gaseous SnF4(PH3), name: tetrafluoro(phosphine)tin / ωB97M-V//ωB97X-D3(BJ) / ΔE for relaxation of the cation from the neutral geometry to a weakly bound fragment complex: -1.98 eV / anion total energy change from the neutral's equilibrium geometry to its own (a weakly bound complex of fragments): -1.44 eV
single layer of MoS2, one impact of a neutral 25 eV Ar atom, incident along the normal, aimed at a point 0.1 Å from the middle of the widest gap between the top atoms, on a line that passes 1.73 Å from S at the top and 1.87 Å from S at the top, slab at 0 K, at the moment of the greatest force on the projectile / PBEsol on r²SCAN geometries (remark: not checked against measurements; one trajectory, not a mean) / E_pot − E_pot(slab at rest, projectile at ∞): 10.01 eV
a-Al2O3 (7.2 OH/nm²), reaction MoCl5 → MoCl4* + Cl* at a full inhibitor layer of pivalic acid (bound by tBuCOOH + OH* → C5H9O2* + H2O; 3.6 per nm²), 1.11 nm² cell / rev-vdW-DF2//r²SCAN+rVV10 (remark: not checked against measurements; from a constrained structure, not a true saddle; one patch of a glass that a learned potential made; the slab has a lower form) / transition-state energy referenced to the reactants at infinite separation: 3.35 eV / barrier height measured from the adsorbed state: 3.71 eV / change in transition-state energy on inhibition, inhibited minus uninhibited, most favourable site on each surface: 4.76 eV
dissociative electron capture by C4H2 in the gas phase giving CHCC + CH⁻, parent molecule: butadiyne / ωB97M-V//ωB97X-D3(BJ) (remark: not checked against measurements) / thermochemical onset at 0 K: 7.44 eV
interstitially incorporated Cu in amorphous HfO2, Fermi level at mid-gap / HSE06 on r²SCAN geometries (remark: not checked against measurements; a learned potential made the glass) / stable charge state q: 1 e
polar orthorhombic (Pca21) Hf0.5Zr0.5O2 with Ti on 12.5% of the cation sites, (111) film at 0% biaxial strain, one quasi-random Hf14Zr14Ti4O64 cell, single domain, axis 1 the long one and 3 along the polarization as counted from fluorite / GGA-PBEsol (remark: not checked against measurements) / piezoelectric modulus d33,f of a laterally clamped film along the surface normal: -3.52 pm/V
single Br_Si defect 2.7 Å beneath the Si-terminated IrSi(011) surface, axes b < a < c / rev-vdW-DF2 (remark: a whole plane shifted sideways, so it may depend on the slab's size) / vertical position of Br above the clean surface's outermost atoms: -2.57 Å / off-centre displacement of the bromine atom: 0.17 Å / nearest-neighbor Br–Ir distance: 2.53 Å / nearest-neighbor Br–Si distance: 2.93 Å / atoms-in-molecules (AIM) charge of bromine: -0.05 e / Δr_max (host atoms): 0.60 Å
perovskite-structured CaZrO3, (110) film at 0% biaxial strain, space group P-1 / HSE06 on r²SCAN+rVV10 geometries (remark: not checked against measurements) / calculated energy band gap: 5.63 eV
H2O2 on wurtzite-type ZnO(10-10) bearing 3.0 singly coordinated OH, 3.0 bridging OH and 3.0 molecular H2O per nm², coverage 0.75 per nm², intact / r²SCAN+rVV10 / shortest hydrogen-to-acceptor distance, O-H···O, with the H from the adsorbate: 1.59 Å / largest-magnitude change in O-H bond length on adsorption (signed): 0.049 Å / largest adsorption-induced change in O-O bond length: 0.003 Å
initially uncovered monoclinic-phase ZrO2 (-111) facet following adsorption of 0.8 HCl per square nanometre, 1.33 nm² cell / r²SCAN+rVV10 / highest occupied energy level of the slab with respect to vacuum: -6.96 eV / lowest empty electronic level of the slab, measured from vacuum: -2.85 eV
the Si vacancy on Si-terminated C49 ZrSi2(021), top atoms shifted to the lowest form found in the cut's own cell / GGA-PBEsol (remark: the same calculation in r2SCAN missed its lab check on pure metals' adatoms; uses lower magnetic states in which it wasn't relaxed) / migration barrier along [100]: 0.57 eV / diffusion activation energy parallel to [100], including the defect formation energy, for the stoichiometric crystal at 300 °C: 1.44 eV
otherwise clean Ge(001)-2×1, reaction In(CH3)2* → InCH3* + CH3* (decomposition of an adsorbed fragment; the group's CH3 moves to a surface Ge atom that is bonded to its site, and its In atom bonds to a surface Ge atom that is two bonds from its site) at neighbouring atoms of two dimers in one row (Ge-In(CH3)2 and Ge-CH3), 2.56 nm² cell / rev-vdW-DF2//r²SCAN+rVV10 (remark: not checked against measurements; the surface rearranged as it relaxed) / reaction energy ΔE: -0.81 eV